Task: estimate the PBE result for a substitutional Ge impurity at the Si site in alpha-cristobalite SiO<sub>2</sub> (P4<sub>1</sub>2<sub>1</sub>2) (1 of 8 replaced).
Answer: a 5.067 Å, lattice constant c 7.062 Å, average bond length at the dopant site (4 nearest neighbors) 1.751 Å and ΔV<sub>atom</sub>/V<sub>atom</sub> -0.021 %

Q: What does PBEsol give for HfCoNiSi<sub>2</sub> (I-4m2)?
A: The a is 3.688 Å and the lattice constant c is 9.630 Å.